Relaxed structures from a DFT study of these cases:
- the sublimation Li2(C11H25N2Si)2(s) → Li2(C11H25N2Si)2(g) (C11H25N2Si has SMILES CC(C)[N-][Si](C)(C)CN1CCCCC1); molecular crystal
- the sublimation 1/2 Li2(C11H25N2Si)2(s) → LiC11H25N2Si(g) (C11H25N2Si has SMILES CC(C)[N-][Si](C)(C)CN1CCCCC1); molecular crystal
- solid Li2(C11H25N2Si)2 (C11H25N2Si has SMILES CC(C)[N-][Si](C)(C)CN1CCCCC1); molecular crystal
- gaseous Li2(C11H25N2Si)2 (C11H25N2Si has SMILES CC(C)[N-][Si](C)(C)CN1CCCCC1)
- gaseous LiC11H25N2Si, the monomer of Li2(C11H25N2Si)2 (C11H25N2Si has SMILES CC(C)[N-][Si](C)(C)CN1CCCCC1)

They can include metastable forms, forms that only their symmetry keeps from distorting, and reference structures, such as a clean host or a free molecule. Many lattices were held, and may come from another functional.

The crystal (Li2(C11H25N2Si)2), relaxed in rev-vdW-DF2 with the lattice free:
{"group": "C2/c", "cell": {"a": 21.967, "b": 8.187, "c": 17.724, "beta": 122.76}, "sites": [["C", "8f", 0.0058, 0.4212, 0.375], ["C", "8f", 0.0714, 0.169, 0.8963], ["C", "8f", 0.0898, 0.3063, 0.1129], ["C", "8f", 0.0902, 0.1751, 0.5393], ["C", "8f", 0.1116, 0.0227, 0.8891], ["C", "8f", 0.1201, 0.4706, 0.2417], ["C", "8f", 0.1398, 0.0693, 0.8293], ["C", "8f", 0.1659, 0.235, 0.1605], ["C", "8f", 0.169, 0.3921, 0.4865], ["C", "8f", 0.197, 0.403, 0.2949], ["C", "8f", 0.2212, 0.3525, 0.2319], ["H", "8f", 0.0092, 0.4795, 0.9201], ["H", "8f", 0.0146, 0.4822, 0.3258], ["H", "8f", 0.025, 0.2028, 0.8291], ["H", "8f", 0.0466, 0.0881, 0.5236], ["H", "8f", 0.0499, 0.1384, 0.9381], ["H", "8f", 0.0501, 0.2187, 0.064], ["H", "8f", 0.0869, 0.4171, 0.0744], ["H", "8f", 0.0903, 0.2705, 0.5834], ["H", "8f", 0.0944, 0.0987, 0.7601], ["H", "8f", 0.1019, 0.4964, 0.7867], ["H", "8f", 0.1068, 0.2771, 0.9255], ["H", "8f", 0.1185, 0.4154, 0.7061], ["H", "8f", 0.1418, 0.108, 0.5787], ["H", "8f", 0.161, 0.0031, 0.9575], ["H", "8f", 0.167, 0.1173, 0.1916], ["H", "8f", 0.172, 0.0308, 0.3263], ["H", "8f", 0.1727, 0.4637, 0.4365], ["H", "8f", 0.1733, 0.4781, 0.5372], ["H", "8f", 0.1747, 0.1788, 0.8546], ["H", "8f", 0.1791, 0.2084, 0.1098], ["H", "8f", 0.1987, 0.2967, 0.3344], ["H", "8f", 0.2169, 0.3119, 0.5211], ["H", "8f", 0.2244, 0.2031, 0.7303], ["H", "8f", 0.2252, 0.4627, 0.1985], ["H", "8f", 0.2336, 0.4959, 0.3435], ["Li", "8f", 0.0435, 0.1527, 0.2306], ["N", "8f", 0.0657, 0.1249, 0.3557], ["N", "8f", 0.0682, 0.3507, 0.1759], ["Si", "8f", 0.0828, 0.266, 0.4358]]}

A free molecule (22 C, 50 H, 2 Li, 4 N and 2 Si atoms), relaxed in rev-vdW-DF2:
80
pbc="F F F"
H 1.164 4.053 1.64
H 0.802 2.354 1.982
H -0.391 3.371 1.102
H 3.032 1.758 0.779
H 3.308 3.479 0.395
H 3.277 2.262 -0.913
H 2.119 0.714 2.808
H 2.816 -0.54 3.87
H 1.068 -0.177 3.939
H 2.717 -2.255 0.517
H 3.793 -1.674 1.812
H 3.059 -0.501 0.708
H 2.497 -3.694 -3.918
H 3.404 -4.154 -2.466
H -4.835 2.572 2.29
H -3.762 3.982 2.217
H 4.045 -1.849 -3.363
H 3.456 -1.8 -1.694
H 1.487 -3.489 -1.016
H 0.901 -4.609 -2.258
H -1.809 2.59 2.841
H -3.095 2.305 4.025
H -2.531 2.988 0.289
H -4.263 2.996 -0.084
H 2.427 0.021 -3.008
H 1.851 -1.13 -4.241
H 0.078 -2.717 -3.644
H -0.625 -2.645 -2.007
H -2.028 0.17 3.286
H -3.769 0.21 2.905
H -4.467 0.611 0.588
H -3.213 0.803 -0.666
H 1.163 3.604 -0.798
H 1.562 -2.297 2.696
H -2.324 2.071 -2.194
H -1.633 2.6 -3.748
H -1.389 3.58 -2.288
H 1.368 3.556 -3.322
H 1.175 2.248 -4.501
H 2.462 2.162 -3.271
H -1.008 -3.67 -0.127
H -1.86 -4.276 1.315
H -0.085 -4.288 1.261
H -2.202 -2.74 3.786
H -1.038 -1.479 4.263
H -0.48 -3.13 3.94
H -1.141 -0.474 -2.324
H -0.369 -0.274 -3.904
H -2.342 -1.198 -0.102
H -3.385 -1.528 1.29
Li 1.104 -0.438 -0.415
Li -0.399 0.777 0.906
C 0.682 3.153 1.224
C 2.82 2.553 0.045
C 1.933 -0.272 3.265
C 2.871 -1.447 1.251
C 2.651 -3.447 -2.851
C -3.805 2.894 2.048
C 3.152 -2.006 -2.736
C 1.326 -3.604 -2.103
C -2.821 2.165 2.966
C -3.504 2.558 0.586
C 2.073 -1.01 -3.153
C 0.32 -2.557 -2.567
C -2.782 0.67 2.66
C -3.462 1.048 0.378
C 1.303 2.731 -0.118
C 1.648 -1.315 2.173
C -1.446 2.543 -2.662
C 1.417 2.461 -3.446
C -0.978 -3.707 0.973
C -1.186 -2.35 3.607
C -0.186 -0.193 -2.807
C -2.418 -1.057 0.994
N 0.83 -1.185 -2.378
N -2.456 0.404 1.245
N 0.657 1.517 -0.652
N 0.428 -0.996 1.408
Si 0.168 1.618 -2.285
Si -0.923 -1.98 1.76

A free molecule (22 C, 50 H, 2 Li, 4 N and 2 Si atoms), relaxed in rev-vdW-DF2:
80
pbc="F F F"
H 1.192 4.068 1.583
H 0.835 2.373 1.949
H -0.375 3.383 1.084
H 3.037 1.758 0.707
H 3.311 3.475 0.302
H 3.25 2.246 -0.994
H 1.125 -0.153 3.912
H 2.16 0.729 2.76
H 2.873 -0.516 3.823
H 2.725 -2.258 0.484
H 3.82 -1.669 1.76
H 3.072 -0.503 0.658
H 2.47 -3.683 -3.958
H 3.402 -4.134 -2.518
H -4.779 2.578 2.418
H -3.708 3.987 2.314
H 4.005 -1.821 -3.421
H 3.436 -1.78 -1.744
H 1.496 -3.492 -1.042
H 0.907 -4.618 -2.278
H -1.738 2.592 2.877
H -2.987 2.308 4.099
H -2.536 2.994 0.349
H -4.279 3.004 0.028
H 2.37 0.03 -3.044
H 1.792 -1.127 -4.27
H 0.044 -2.734 -3.651
H -0.637 -2.67 -2.005
H -1.947 0.173 3.326
H -3.698 0.215 2.998
H -4.464 0.619 0.703
H -3.249 0.811 -0.587
H 1.142 3.596 -0.85
H 1.602 -2.283 2.68
H -2.387 2.027 -2.154
H -1.734 2.562 -3.723
H -1.471 3.546 -2.268
H 2.373 2.172 -3.331
H 1.257 3.549 -3.376
H 1.062 2.225 -4.536
H -1.023 -3.659 -0.12
H -1.84 -4.272 1.338
H -0.067 -4.282 1.242
H -2.136 -2.739 3.82
H -0.95 -1.492 4.28
H -0.416 -3.147 3.937
H -1.182 -0.505 -2.308
H -0.438 -0.299 -3.901
H -2.358 -1.189 -0.053
H -3.365 -1.521 1.364
Li 1.096 -0.441 -0.438
Li -0.387 0.78 0.91
C 0.701 3.164 1.185
C 2.813 2.548 -0.03
C 1.98 -0.254 3.227
C 2.89 -1.446 1.21
C 2.636 -3.436 -2.893
C -3.756 2.899 2.145
C 3.122 -1.989 -2.782
C 1.322 -3.608 -2.127
C -2.747 2.169 3.033
C -3.5 2.566 0.674
C 2.027 -1.005 -3.185
C 0.298 -2.572 -2.577
C -2.718 0.674 2.724
C -3.466 1.056 0.464
C 1.293 2.729 -0.165
C 1.681 -1.306 2.148
C -1.525 2.508 -2.64
C 1.321 2.454 -3.489
C -0.967 -3.701 0.978
C -1.12 -2.358 3.623
C -0.237 -0.214 -2.807
C -2.406 -1.051 1.044
N 0.795 -1.194 -2.394
N -2.435 0.409 1.3
N 0.635 1.512 -0.675
N 0.45 -0.992 1.399
Si 0.107 1.602 -2.297
Si -0.894 -1.978 1.772

A free molecule (11 C, 25 H, 1 Li, 2 N and 1 Si atoms), relaxed in rev-vdW-DF2:
40
pbc="F F F"
H -4.63 0.97 -1.367
H -3.707 -0.473 -0.867
H -3.284 0.373 -2.385
H -3.215 0.661 1.388
H -4.129 2.107 0.854
H -2.441 2.263 1.42
H 2.824 -3.246 1.756
H 1.491 -4.413 1.744
H 0.909 -2.257 2.978
H -0.175 -2.573 1.615
H 0.86 -3.728 -0.561
H 2.584 -4.137 -0.543
H -2.598 2.375 -1.082
H 0.531 -0.196 1.605
H 2.254 -0.668 1.623
H 3.207 -1.736 -0.369
H 2.163 -2.003 -1.788
H 0.282 2.369 -2.94
H 1.385 3.343 -1.928
H -0.356 3.685 -1.929
H -0.218 3.53 1.088
H 1.503 3.101 1.009
H 0.37 2.098 1.955
H 1.666 0.209 -1.846
H 2.495 0.696 -0.357
Li -0.76 -0.989 -0.669
N -1.307 0.75 -0.58
C -3.624 0.52 -1.348
C -3.136 1.625 0.854
C 1.805 -3.427 1.368
C 0.873 -2.327 1.879
C 1.843 -3.415 -0.162
C -2.616 1.38 -0.574
C 1.239 -0.973 1.277
C 2.178 -2.022 -0.686
C 0.388 2.872 -1.966
C 0.483 2.68 1.026
C 1.521 0.334 -0.757
N 1.215 -1.013 -0.2
Si 0.127 1.655 -0.536

A free molecule (11 C, 25 H, 1 Li, 2 N and 1 Si atoms), relaxed in rev-vdW-DF2:
40
pbc="F F F"
H 3.583 3.37 0.015
H 3.102 1.995 1.045
H 2.041 3.428 0.921
H 3.348 0.429 -0.979
H 3.815 1.83 -1.995
H 2.455 0.776 -2.478
H -1.413 -3.981 1.89
H -0.053 -3.926 3.024
H 0.676 -3.705 0.589
H 1.149 -2.309 1.568
H -0.509 -1.531 3.514
H -2.004 -2.454 3.749
H 1.649 2.934 -1.484
H 0.182 -1.545 -0.58
H -1.304 -2.496 -0.295
H -2.827 -1.796 1.497
H -2.424 -0.348 2.455
H -1.735 3.293 -0.773
H -2.475 2.467 -2.174
H -0.932 3.324 -2.359
H 0.121 -0.782 -2.772
H 0.134 0.783 -3.609
H -1.411 -0.037 -3.304
H -2.286 0.894 0.556
H -2.515 -0.42 -0.611
Li 0.523 0.453 1.25
N 0.85 1.336 -0.313
C 2.721 2.773 0.356
C 2.96 1.241 -1.618
C -0.624 -3.324 2.3
C 0.274 -2.85 1.157
C -1.28 -2.124 2.986
C 1.978 2.107 -0.809
C -0.486 -1.929 0.206
C -1.987 -1.235 1.967
C -1.519 2.692 -1.671
C -0.417 0.174 -2.872
C -1.739 0.142 -0.042
N -1.059 -0.768 0.92
Si -0.562 1.118 -1.227
